Simulation summary

Crystal & Space group & System & Theory & Remark & Result \\
\hline
Zn_i in a-SiN:H ([H] = 20 at.%) & - & charge 0, mean over cells' lowest sites & DFT (r2SCAN) & the glass is a bond-switching model; the guest binds to a flaw of the glass in some cells & atoms-in-molecules (AIM) charge on Zn 0.99 e; total spin moment of the cell 0 Bohr magnetons \\
ZnO (zinc oxide) & - & S–vacancy complex (SO–VO), charge +2, atom: Zn with 2 O at 1.87 Å and 1 S at 2.21 Å, 2.2 Å from the defect & DFT (r2SCAN) & - & QTAIM atomic charge of Zn in the ground state 1.11 e; defect-induced change in the Bader charge on zinc -0.16 e \\
bare amorphous InGaZnO4 & - & surface Zn atom (bonded to 3 O, and to O of the adsorbate; 1.8 Å below the adsorbate-free surface's top heavy atom) beside intact adsorbed dicobalt hexacarbonyl tert-butylacetylene, coverage 0.86 per nm² & r2SCAN on r2SCAN+rVV10 geometries & one small patch, and a learned potential made the glass & Q_Bader of Zn (ground state) 1.30 e; Bader atomic charge q(Zn) in the core-hole final state, hole charge counted 1.89 e \\
single Zn atom on free-standing ML 1T-HfS2 with a top-bottom S vacancy pair at the shortest possible separation & - & where it lands & r2SCAN+rVV10 & - & atoms-in-molecules (AIM) charge on Zn -0.10 e; distance of closest approach between Zn and Hf atoms 2.75 Å \\
hydroxylated monoclinic HfO2(-111), with 2.3 terminal OH and 2.3 bridging OH per nm² & - & Zn atom (in C2H5Zn; bonded to C, and to 2 O of the surface) of the adsorbed product of the step O-H* + ZnEt2 → O-ZnEt* + C2H6, coverage 0.76 per nm² & r2SCAN on r2SCAN+rVV10 geometries & the product may have lower forms & Q_Bader of Zn (ground state) 1.01 e; Bader atomic charge q(Zn) in the core-hole final state, hole charge counted 1.58 e; number of electrons gained by the adsorbate on core-hole formation from Bader analysis, which overestimates the charge transfer 0.23 \\
hydroxylated α-Al2O3(0001), with 15.3 bridging OH per nm² & - & Zn atom (in C2H5Zn; bonded to C, and to 3 O of the surface) of the adsorbed product of the step O-H* + ZnEt2 → O-ZnEt* + C2H6, coverage 0.73 per nm² & r2SCAN on r2SCAN+rVV10 geometries & the product may have lower forms & Q_Bader of Zn (ground state) 1.03 e; Bader atomic charge q(Zn) in the core-hole final state, hole charge counted 1.61 e; number of electrons gained by the adsorbate on core-hole formation from Bader analysis, which overestimates the charge transfer 0.21 \\
HfN (hafnium nitride) & Fm-3m, #225 & Zn diffusion by exchange with a vacancy, on N's site, paired with a vacancy of N & DFT (r2SCAN) & - & QTAIM (Bader) net atomic charge of Zn at the saddle point -1.23 e; local magnetic moment on Zn in the transition state 0.0 Bohr magnetons; relaxation volume at the saddle point 16.2 Å3; nearest zinc-hafnium distance at the transition state 2.21 Å \\
added Zn atom in a-Al2O3 & - & charge +2, mean over cells & DFT (r2SCAN) & a learned potential made the glass & Bader charge of zinc (Zn) at the beginning of the diffusion hop 1.33 e; net spin moment at the start of migration 0 Bohr magnetons; d_min(Zn–X), X = any atom, migration initial state 1.91 Å; deformation energy of the glass, initial site of the hop 2.62 eV \\
single Zn atom on free-standing ML 1T-PtSe2 with a top-bottom Se vacancy pair at the shortest possible separation & - & where it lands & r2SCAN+rVV10 & - & atoms-in-molecules (AIM) charge on Zn 0.58 e; Hirshfeld moment on Zn 0.00 Bohr magnetons; total spin moment of the cell 0 Bohr magnetons; distance of closest approach between Zn and Pt atoms 2.39 Å \\
clean RuAl(110) & - & Zn atom (in CH3Zn; bonded to C, and to 2 Ru of the surface) of reacted ZnMe2 (split into CH3Zn (on Ru) and CH3 (on Al and Ru)), coverage 1.00 per nm² & r2SCAN on r2SCAN+rVV10 geometries & other products may be lower & Q_Bader of Zn (ground state) 0.42 e; Bader atomic charge q(Zn) in the core-hole final state, hole charge counted 0.71 e; number of electrons gained by the adsorbate on core-hole formation from Bader analysis, which overestimates the charge transfer 0.77 \\
adsorbate-free CoSi2(111) cut to expose an intact Si-Co-Si sandwich layer & - & Zn atom (in C2H5Zn; bonded to C, and to 3 Si and 2 Co of the surface) of reacted ZnEt2 (split into C2H5Zn (on Co and Si) and C2H5 (on Si)), coverage 0.91 per nm² & r2SCAN on r2SCAN+rVV10 geometries & other products may be lower & Q_Bader of Zn (ground state) 0.55 e; Bader atomic charge q(Zn) in the core-hole final state, hole charge counted 0.93 e; number of electrons gained by the adsorbate on core-hole formation from Bader analysis, which overestimates the charge transfer 0.67 \\
individual Zn atom on a free-standing 1H-WS2 membrane with a defect cut from its upper face by removing one W and three S atoms bonded to it & - & where it lands from above & r2SCAN+rVV10 & - & atoms-in-molecules (AIM) charge on Zn 0.55 e; Hirshfeld moment on Zn 0.00 Bohr magnetons; total spin moment of the cell 0 Bohr magnetons; distance of closest approach between Zn and S atoms 2.30 Å; distance of closest approach between Zn and W atoms 2.73 Å \\
added Zn atom in a-LaAlO3 & - & charge +2, mean over cells & DFT (r2SCAN) & a learned potential made the glass & Bader charge of zinc (Zn) at the beginning of the diffusion hop 1.28 e; net spin moment at the start of migration 0 Bohr magnetons; d_min(Zn–X), X = any atom, migration initial state 1.92 Å; deformation energy of the glass, initial site of the hop 3.63 eV \\
one Zn atom on free-standing monolayer h-BN with a single B vacancy whose 3 rim atoms are replaced by O & - & where it lands & r2SCAN+rVV10 & - & atoms-in-molecules (AIM) charge on Zn 0.03 e; Hirshfeld moment on Zn 0.00 Bohr magnetons; total spin moment of the cell 0 Bohr magnetons; distance of closest approach between Zn and O atoms 3.18 Å \\
Mo & Im-3m, #229 & substitutional Zn solute on the Mo site at a coherent (112) twin boundary & DFT (r2SCAN) & - & Q_Bader(Zn), site nearest the fault plane -0.17 e; d_min(Zn–X) at the site nearest the fault plane, X = any neighboring atom 2.747 Å; Bader charge of Zn far from the fault -0.14 e; distance between Zn and its closest neighboring atom, far from the fault 2.753 Å; relaxation volume far from the fault -1.6 Å3 \\